DFT results

(010)-oriented Ta2O5 surface (space group Cmmm), 19.4 Å film; PBE; calculated VBM–CBM gap: 1.0 eV [experiment: bulk Ta2O5 (phase not stated): band gap = 4.0 eV]
LaIrSi3 (space group I4mm); BLYP; electronic DOS in a window of about ±0.2 eV centered on the Fermi energy: 0.325 states/eV per atom
CdCuF4 (space group I4/mcm); PBE; magnetic moment: 0.2 μ_B/atom
PtSTe (space group P-3m1), neutral missing Pt atom (next to 6 Te), 24-atom cell, from the pure elements; r2SCAN+D3(BJ); formation energy E_f: 1.7 eV
(100)-oriented HfO2 surface (space group Pca2_1), 7.9 Å film; PBE0@PBE; calculated VBM–CBM gap: 6.6 eV [experiment: bulk HfO2 (amorphous): band gap = 5.7 eV (electron energy loss spectroscopy)]
(110)-oriented half-Heusler ScAuSn surface, 6.8 Å film; HSE06; workfunction: 4.3 eV
PdNi (space group R-3m), (10-10) surface, 3.9 Å film; EAM (force field); surface energy per unit area: 1.8 J m⁻²
(11-20)-oriented WC-type WN surface, 8.5 Å film; LDA (remark: doubtful: it includes the strain energy of another functional's geometry); surface energy per unit area: 2.4 J m⁻²
SiGe3C4 (space group Pm-3m); PBE (remark: doubtful: the cell and its end members may not have kept one structure); ΔE_mix vs. Fm-3m GeC and Fm-3m SiC: 52.94 meV per atom
RhCo (space group P-6m2); PBE (remark: without LO-TO splitting); maximum zone-center phonon frequency (no LO-TO splitting): 259 cm⁻¹
LaYO3 (space group Cm), neutral La vacancy, under +4.5% of biaxial strain in the (10-10) plane, 30-atom cell, from the pure elements; PBE; formation energy E_f: 11.7 eV
Y2Te2S, sheet; PBE; unit-cell parameter a: 4.193 Å; height difference Δz between the highest and lowest atoms: 6.807 Å
(11-20)-oriented ordered Ga0.2Al0.8P surface (space group R3m), 5.8 Å film; HSE03; calculated lowest direct bandgap: 0.924 eV
ordered GaP0.8As0.2 (space group Cm); PET-MAD-S 1.6 (machine-learned potential); heat of formation: -0.5 eV/atom
(0001)-oriented ReFe3 surface (space group P6_3/mmc), 6.1 Å film; PBE (remark: doubtful); workfunction: 5.2 eV
NiSi3P4 (space group Fmm2), Ga substituting for Si (site 2 of 2), under +0.75% of biaxial strain in the (110) plane, 1 in 12; MACE-MPA-0 (machine-learned potential); energy of substitution: -0.6 eV
HgMnO3 (space group Pm-3m); optB88-vdW (remark: doubtful); electronic DOS in a window of about ±0.4 eV centered on the Fermi energy: 0.344 states/eV per atom; spin polarization near the Fermi level: 62.28 %
(11-20)-oriented CoNiSi4 surface (space group R-3m), 3.8 Å film; r2SCAN (remark: doubtful); electronic DOS in a window of about ±0.2 eV centered on the Fermi energy: 0.448 states/eV per atom
In4GaP5 (space group R3m); SevenNet-0+D3(BJ) (machine-learned potential) (remark: without LO-TO splitting); maximum zone-center phonon frequency (no LO-TO splitting): 352 cm⁻¹
ordered PbSe0.2Te0.8 (space group I4/mmm); PBEsol; heat of formation: -0.4 eV/atom
(110)-oriented RuRhGa2 surface (space group Fm-3m), 6.3 Å film; PBEsol; average nearest-neighbor distance ⟨dNN⟩: 2.552 Å; separation of the film's two opposite outermost atomic planes: 4.377 Å; shortest interatomic distance d_min: 2.513 Å
Ag5CdSn2 (space group Pmm2), Hg substitutional on Cd, 1 in 4; PBEsol; unit-cell parameter a: 4.738 Å; b-axis length: 6.064 Å; lattice parameter c: 5.240 Å; mean distance between the dopant and its 12 nearest neighbours: 3.025 Å; relative variation of the volume per atom: 0.238 %
Sb2Te3, Bi substitutional on Te (6-fold site) in a sheet, under -0.5% of biaxial strain in its plane, 16.7% Bi; r2SCAN; workfunction: 4.9 eV
ordered ZnS0.4Te0.6 (space group R3m); LDA (remark: doubtful: it includes the strain energy of another functional's geometry); heat of formation: -0.6 eV/atom